r2SCAN+rVV10 run on AlAuP₂ (P4₂/ncm), spin-paired calculation finished: density = 5.02 g/cm^3, crystal binding energy relative to isolated atoms = 3.96 eV per atom
DFT-r2SCAN run on KN₁₂Sr₅Ti₄V₂ (P4mm) finished: density = 4.54 g/cm^3, energy above the lowest-energy combination of other phases = 32 meV per atom, crystal binding energy relative to isolated atoms = 5.40 eV per atom, total DOS at the Fermi energy = 0.07 per eV per atom
r2SCAN+rVV10 run on AlPSc (Pnma) finished: density = 3.43 g/cm^3, energy above the lowest-energy combination of other phases = 280 meV per atom, crystal binding energy relative to isolated atoms = 4.69 eV per atom, total DOS at the Fermi energy = 0.37 per eV per atom
DFT-r2SCAN run on CO₂ (P4₂/mnm) finished: density = 1.65 g/cm^3, energy above the lowest-energy combination of other phases = 8 meV per atom, crystal binding energy relative to isolated atoms = 5.79 eV per atom; vs lab value: CO2 (cubic, Pa-3): density = 1.56 g/cm³ (194 K)
DFT-HSE06 run on HgLu₆O₁₂Sn (R3) finished: density = 9.59 g/cm^3
r2SCAN+rVV10 run on In₂O₄Sn (C2/c) finished: density = 6.48 g/cm^3, energy above the lowest-energy combination of other phases = 48 meV per atom, crystal binding energy relative to isolated atoms = 4.61 eV per atom
DFT-r2SCAN run on Ti3RuGa2Ge3 (P1) finished: density = 6.83 g/cm^3, energy above the lowest-energy combination of other phases = 56 meV per atom, crystal binding energy relative to isolated atoms = 4.72 eV per atom, total DOS at the Fermi energy = 0.42 per eV per atom
DFT-r2SCAN run on Gd₃Nb₄O₃ (C2/m) finished: density = 8.60 g/cm^3, energy above the lowest-energy combination of other phases = 350 meV per atom, crystal binding energy relative to isolated atoms = 6.14 eV per atom, total DOS at the Fermi energy = 0.35 per eV per atom
DFT-r2SCAN run on Al₃Ni₂Y (P6/mmm) finished: density = 5.07 g/cm^3, energy above the lowest-energy combination of other phases = -7 meV per atom, crystal binding energy relative to isolated atoms = 4.72 eV per atom, total DOS at the Fermi energy = 0.36 per eV per atom
revTPSS run on pyrite-type CoSe₂ finished: density = 7.44 g/cm^3, total DOS at the Fermi energy = 0.30 per eV per atom; vs lab value: density = 7.162 g/cm³ (trogtalite, 298 K, X-ray cell volume)
DFT-r2SCAN run on Ni₂₀P₆V₃ (Fm3̄m) finished: density = 7.67 g/cm^3, energy above the lowest-energy combination of other phases = 52 meV per atom, crystal binding energy relative to isolated atoms = 4.79 eV per atom, total DOS at the Fermi energy = 0.41 per eV per atom
DFT-r2SCAN run on AuInGa2O6 (Cmmm) finished: density = 8.12 g/cm^3, energy above the lowest-energy combination of other phases = 17 meV per atom, crystal binding energy relative to isolated atoms = 4.39 eV per atom
r2SCAN+rVV10 run on As₂SeZn₄ (C2) finished: density = 5.68 g/cm^3, energy above the lowest-energy combination of other phases = 33 meV per atom, crystal binding energy relative to isolated atoms = 2.57 eV per atom
r2SCAN+rVV10 run on Ge5OSe4 (C2) finished: density = 5.16 g/cm^3, energy above the lowest-energy combination of other phases = 59 meV per atom, crystal binding energy relative to isolated atoms = 3.82 eV per atom
r2SCAN+rVV10 run on AgBSe₃Zn (Pna2₁) finished: density = 5.78 g/cm^3, energy above the lowest-energy combination of other phases = 43 meV per atom, crystal binding energy relative to isolated atoms = 3.56 eV per atom
r2SCAN+rVV10 run on BiCu₂V (I4/mmm) finished: density = 9.63 g/cm^3, energy above the lowest-energy combination of other phases = 407 meV per atom, crystal binding energy relative to isolated atoms = 3.55 eV per atom, total DOS at the Fermi energy = 0.37 per eV per atom